Simulation summary

Compound; Functional; Remark; E_TS − E_IS, with the adsorbed reactant as initial state [eV]
splitting of surface-bound BHN(C(CH3)(NCH3))(CH3) into surface-bound BN(C(CH3)(NCH3))(CH3) and one hydrogen adatom on the (0001) face of ruthenium; r2SCAN+rVV10//rev-vdW-DF2; the same calculation in rev-vdW-DF2 missed its lab check; 0.22